Computed values

tetragonal ordered Sn₀.₅Si₀.₅C (I4̄2d) was studied in PET-MAD-S 1.6 (machine-learned potential), where its elastic constant C44 equals 180.7 GPa, its Poisson's ratio (Hill average) equals 0.201, its Vickers hardness (empirical estimate) equals 19.95 GPa, its longitudinal speed of sound in a polycrystal equals 8.034 km/s, its transverse speed of sound in a polycrystal equals 4.914 km/s and its elastic Debye temperature equals 687.7 K. Within MACE-MPA-0 (machine-learned potential), tetragonal Ni₂PtCo (P4mm) is found to have an elastic constant C44 of 128.7 GPa, a Poisson's ratio (Hill average) of 0.304, a longitudinal speed of sound in a polycrystal of 5.306 km/s, a transverse speed of sound in a polycrystal of 2.818 km/s and an elastic Debye temperature of 405.7 K. hexagonal InBNP (P6̄m2) was studied in PBE+D3 (remark: doubtful), where its elastic constant C44 equals 4.23 GPa and its Poisson's ratio (Hill average) equals 0.329. rhombohedral VZrN₂ (R3̄m) was studied in MACE-MPA-0 (machine-learned potential), where its elastic constant C44 equals 107.7 GPa, its Poisson's ratio (Hill average) equals 0.307, its longitudinal speed of sound in a polycrystal equals 7.225 km/s, its transverse speed of sound in a polycrystal equals 3.813 km/s and its elastic Debye temperature equals 581.6 K. InGaS2 (P3m1) was studied in MACE-MPA-0+D3(BJ) (machine-learned potential), where its elastic constant C44 equals 10.23 GPa and its Poisson's ratio (Hill average) equals 0.231. Within MACE-MPA-0 (machine-learned potential), tetragonal AgPdEuAs₂ (P4/nmm) is found to have an elastic constant C44 of 17.32 GPa. Measurements on Cs (Im-3m) find a C44 of 1.48 GPa (bcc, single crystal, 78 K) and a Poisson's ratio of 0.295 (bcc, 298 K). Within PBE+D3(BJ), cubic Cs (Im3̄m) is found to have an elastic constant C44 of 1.61 GPa and a Poisson's ratio (Hill average) of 0.343. Within MACE-MPA-0 (machine-learned potential), rhombohedral ordered In₀.₈Al₀.₂As (R3m) is found to have an elastic constant C44 of 18.94 GPa.